We ran ωB97M-V//ωB97X-D3(BJ) on the gas-phase dissociative ionization e⁻ + GeCl3(OiPr) → GeCl2(OiPr) + Cl⁺ + 2 e⁻ (remark: not checked against measurements) and found that its thermodynamic energy threshold E$_{thr}$ at 0 K is 16.86 eV. We ran CCSD(T)//ωB97X-D3(BJ) on the gas-phase dissociative electron attachment e⁻ + SnF3(NH2) → SnF3⁻ + NH2 (remark: not checked against measurements) and found that its thermodynamic energy threshold E$_{thr}$ at 0 K is -0.96 eV. We ran CCSD(T)//ωB97X-D3(BJ) on the electron-induced loss of a singly charged hydrogen cation from gas-phase RhH$_3$ leaving neutral RhH$_2$ and 2 free electrons (remark: not checked against measurements) and found that its thermodynamic energy threshold E$_{thr}$ at 0 K is 16.55 eV. We ran PBE0-D3(BJ)//ωB97X-D3(BJ) on the gas-phase ion-pair dissociation e⁻ + CFClBr$_2$ → CFBr$_2$⁺ + Cl⁻ + e⁻ (remark: not checked against measurements) and found that its thermodynamic energy threshold E$_{thr}$ at 0 K is 7.60 eV. When the gas-phase dissociative ionization e⁻ + RhMeCl2 → RhCl2 + CH3⁺ + 2 e⁻ is calculated with r²SCAN-D4//ωB97X-D3(BJ) (remark: not checked against measurements; a ground state's spin is unsure), the thermodynamic energy threshold E$_{thr}$ at 0 K is 12.27 eV. We ran B2GP-PLYP-D3(BJ)//ωB97X-D3(BJ) on dissociative electron ionisation of isolated Co(CO)(NO) (products: Co(NO), CO⁺, 2 e⁻) (remark: not checked against measurements; a ground state's spin is unsure; lacks the spin-orbit correction) and found that its thermodynamic energy threshold E$_{thr}$ at 0 K is 16.47 eV. When the gas-phase ion-pair formation e⁻ + SnHEt → SnEt⁺ + H⁻ + e⁻ is calculated with CCSD(T)//ωB97X-D3(BJ) (remark: not checked against measurements), the thermodynamic energy threshold E$_{thr}$ at 0 K is 8.60 eV. We ran ωB97M-V//ωB97X-D3(BJ) on the gas-phase dissociative ionization e⁻ + Zr(allyl)Cl3 → Zr(allyl)Cl2⁺ + Cl + 2 e⁻ (remark: not checked against measurements) and found that its thermodynamic energy threshold E$_{thr}$ at 0 K is 11.31 eV.